Calculated properties

- CuAlTe₂ in I4̄2d, #122: DFT (r2SCAN) single-crystal elastic constant C44 37.01 GPa, isotropic Poisson ratio (VRH) 0.289, vL (polycrystal) 4.194 km/s, transverse wave speed cT in a polycrystalline solid 2.286 km/s, Debye temperature from elastic wave velocities 251.8 K; vs observed: Debye temperature 303 K (chalcopyrite)
- Pt₂Sn₃ in P6₃/mmc, #194: r2SCAN+rVV10 mean density of states in a window of roughly ±0.4 eV centred on EF 0.299 states/eV per atom
- TaNb₂W₆Al₃ in Immm, #71: DFT (r2SCAN) bulk modulus K 224 GPa
- (010) Co₂PtNi₄ surface in Imm2, #44, d_slab = 5.2 Å: AM05 (remark: doubtful: it includes the strain energy of another functional's geometry) E_surf 2.89 J m-2
- (010) Ti₆MoCo₅ surface in Cmmm, #65, d_slab = 18.8 Å: vdW-DF-C09 electron work function 3.84 eV
- Sc₇GaN₈ in C2/m, #12, C_N (site 2 of 4), on 1 of 24 sublattice sites: hybrid DFT (HSE06) calculated widest DOS gap near the Fermi level EF 0.972 eV, calculated E_LUMO − E_HOMO 0.000 eV
- Rh₅AgIn₄ in P4/mmm, #123: DFT (PBEsol) calculated bandgap 0.00 eV
- Pb₇S₄Se₃ in P1, #1: mBEEF calculated widest DOS gap near the Fermi level EF 0.618 eV, calculated E_LUMO − E_HOMO 0.618 eV